Calculated properties

## hexagonal lanthanum sesquioxide (P-3m1, No. 164), Hf substituting for La complexed with N substituting for O, charge +1, spin 1/2, on the O site with 6 La at a mean 2.73 Å, about C1 symmetry
DD-PBE0 on HSE06 geometries results
remark: this charge is never the stable one
total spin population on the Hf atoms: -0.01 electrons
total spin population on the La atoms: 0.05 electrons
total spin population on the N atoms: 0.85 electrons
total spin population on the O atoms: 0.11 electrons